Task: estimate the HSE06 result for Na2Li2ZrS3O (space group Cm) (remark: doubtful: the cell and its end members may not have kept one structure).
Answer: energy of mixing from Na2Li2ZrO4 and Na2Li2ZrS4 in the C2/m structure -2.018 meV/atom